| compound | case | functional | remark | result |
|---|---|---|---|---|
| dimerized silicon (100)-(2×1) with one Si–H bond per dimer atom | reaction Si-H* + ZrCl4 → Si-Cl* + ZrHCl3 (ligand's swap with surface hydrogen), lateral cell size 1.18 nm² | HSE06-D3(BJ)//r2SCAN+rVV10 with a ωB97M-V cluster correction | not checked against measurements | energy of adsorption of the unreacted species (exothermic taken as negative) -0.62 eV; ΔE from infinitely separated reactants to infinitely separated products 1.09 eV; net energy change for adsorption plus surface reaction, starting from separated reactants and excluding product desorption 0.22 eV; energy of desorption of the volatile reaction product 0.87 eV |
| α-cristobalite SiO2(101) terminated by 4.9 non-geminal single silanol groups per nm² | reaction O-H* + HfCl4 → O-HfCl3* + HCl (first ligand exchange), lateral cell area of 1.63 nm² | r2SCAN+rVV10 | not checked against measurements | precursor-state adsorption energy before reaction (negative = bound) -1.19 eV; reaction energy after desorption of the gaseous product, relative to the separated reactants -0.65 eV |